First-principles data

Calculations on cubic CsAu(110) covered by hexagonal C(0001) with r2SCAN+rVV10 yield a shortest distance across of 3.35 Å and an interface dipole of 0.387 eV.
With r2SCAN+rVV10, we obtain for trigonal Mg$_{3}$Nb$_{6}$O$_{11}$(11$\bar{2}$0) covered by CsCl-type NdZn(110) a shortest distance across of 2.22 Å and an interface dipole of -0.0900 eV.
With r2SCAN+rVV10, we obtain for P63/mmc MnBi(10-10) on R-3m Al4C3(0001) a shortest distance across of 3.04 Å and an interface dipole of 0.437 eV.
Calculations on monoclinic AlGa$_{3}$N$_{4}$(010) [wurtzite (11-20)] covered by CrB-type NiB(010) with r2SCAN+rVV10 yield a shortest distance across of 1.99 Å and an interface dipole of 0.436 eV.